Simulation summary

Calculations on a (101)-oriented film of Ru2Ta3W (about 9 Å thick ({310} on the underlying cubic axes), with Co for the outermost Ru) with PBEsol yield a work function of 4.5 eV.